Computed values

[DD-PBE0 on HSE06 geometries] wurtzite GaN (P63mc), Rh on Ga's site, charge +1, spin 1/2, about C1 symmetry, nucleus: Rh with 4 N at 1.95 to 2.00 Å, part of the defect and with the most spin (remark: transition-metal guests' couplings missed their lab check; the orbital term is left out, and may be large): isotropic hyperfine constant a_iso of rhodium-103 = 37.2 MHz, anisotropic ¹⁰³Rh hyperfine constant b (A∥ = a + 2b) = 20.9 MHz